First-principles data

Formula	Space group	System	Theory	Remark	Result	lab value
K₂ZrF₆ (dipotassium hexafluorozirconate)	P6̄2m, #189	-	TPSSh	-	calculated minimum vertical band gap 8.156 eV	-
Hg₂Be₂S₃Te	P4mm, #99	-	DFT-PBEsol	-	density of electronic states g(E) within roughly 0.2 eV on either side of the Fermi level 0.274 states/eV per atom	-
Cd₂TaN₃	C2/m, #12	-	DFT-PBEsol	without LO-TO splitting	highest phonon wavenumber at q = 0 (without LO–TO splitting) 663 1/cm	-
C3H12BN	R3m	at 3 GPa	GW (G₀W₀@PBEsol)	-	calculated VBM–CBM gap 9.6 eV	-
SrAsP₂	P1̄, #2	with the lattice vectors of BaAsP₂	B1WC	-	calculated VBM–CBM gap 1.3 eV	-
UAl2	Fd-3m	+1% uniaxial strain along [001]	DFT-PBEsol	-	total magnetic moment per atom 0.8 μB/atom	-
Ti₅MoFe₆	Immm, #71	-	EAM (force field)	-	average volume per atom 14 Å³/atom	-
Rb2MgGeS4	I-42m	-	DFT-PBEsol	-	orientationally averaged effective hole mass (harmonic average) 0.766 m_0; arithmetic mean of the Voigt and Reuss shear moduli 14.11 GPa; modulus of elasticity (Hill average) 35.98 GPa; stiffness matrix element C11 48.59 GPa; stiffness matrix element C12 10.85 GPa	-
CoPtPdNi	P2/m, #10	-	DFT-r2SCAN	-	average Co-site bond length (12 nearest neighbors) 2.659 angstrom	-
Cd2SeTe	P3m1	-	DFT (LDA)	-	average volume per atom 30 Å³/atom	-
SnF₄ (stannic fluoride)	C2/c, #15	-	DFT-r2SCAN	doubtful	orientationally averaged effective hole mass (harmonic average) 2.501 m_0	-
WAlSe₄	Pmmm, #47	-	DFT-r2SCAN	-	formation energy from the elements -0.4 eV per atom	-
Al3Ga3N3P2As	P1	-	DFT-PBEsol	-	formation energy from the elements -0.5 eV per atom	-
ordered SnSe₀.₅Te₀.₅	Cm, #8	-1% axial strain in the [100] direction	r2SCAN+rVV10	-	average volume per atom 30 Å³/atom	-
ZnWN₂	P6₃mc, #186	pressure: 20 GPa	DFT-r2SCAN	-	average volume per atom 10 Å³/atom	-
MgNi₂Al	Fm3̄m, #225	-	vdW-DF-cx	-	average volume per atom 13 Å³/atom	-
SiBr₄ (silicon(IV) bromide)	I4̄3m, #217	pressure: 2 GPa	HSE06+D3	-	calculated VBM–CBM gap 5.2 eV	-
KRb5Ag2Br4	C2/m	-2.25% uniaxial strain along [100], other dimensions held	DFT-HSE06	-	calculated minimum vertical band gap 2.303 eV; total energy per atom referenced to zero strain 1.189 meV per atom; uniaxial normal stress (compression negative) -0.395 GPa	-
Nb₃Si₅C₈	P3m1, #156	-	WC	-	density of electronic states g(E) within roughly 0.4 eV on either side of the Fermi level 0.350 states/eV per atom	-
Mn₃Cu₃Se₈	R3̄m, #166	magnetic moments in a 120° arrangement	DFT-r2SCAN	-	maximum local spin moment 3.510 μ_B	-
Hf2PtNiGe2	R3m	-	DFT-r2SCAN	-	θD from the mean sound velocity 326.2 K	-
Zr₂Ti₅C₃N₄	R3m, #160	+1.2% equibiaxial strain in (0001)	PET-OMat-S (machine-learned potential)	-	total energy per atom referenced to zero strain 4.636 meV per atom; average in-plane normal stress (+ tensile, − compressive) 5.749 GPa	-
PbMgSe2	Amm2	on the lattice of PbCdSe2	DFT-HSE06	-	calculated minimum vertical band gap 1.516 eV	-
wurtzite GaAs	P63mc	-1.5% biaxial strain in the (11-20) plane	DFT-r2SCAN	doubtful: two programs disagree under PBEsol	electron effective mass m* 0.15 m_0	unstrained GaAs (zinc blende, F-43m): electron mass = 0.067 m_e (0 K)